At the GGA-PBEsol level, WSiC₂ (I-42d, tetragonal) (+2% biaxial strain in the (001) plane, other dimensions held) (remark: doubtful) shows an energy difference ΔE with respect to the unstrained lattice of 14.94 meV/atom.
According to GGA-PBEsol, Ti (Im-3m) has a N(E) within ~0.2 eV of EF of 2.150 states/eV per atom and a Fermi-surface average of vF of 3.108 10⁵ m/s.
At the MACE-MPA-0 (machine-learned potential) level, CuIn₃ (Pm-3m, cubic) shows a formation energy from the elements of 0.2 eV/atom.
According to GGA-PBE, FeAg₃ (Pm-3m, cubic) (on the lattice of AlAg3) has a magnetization M of 0.7 Bohr magnetons per atom.